DFT results

Formula  Space group  Method  ΔEf [eV/atom]
Ag3Al4Zn5  Cm  LDA  0.0
Ag2Cu2MgSc  Imm2  PBEsol  -0.2